crystal  symmetry  theory  remark  mixing enthalpy with respect to I-4 VHf2NbO8 and I-4 VZr2NbO8 [meV atom⁻¹]
VHfZrNbO8  I-4  r2SCAN  doubtful: the cell and its end members may not have kept one structure  0.749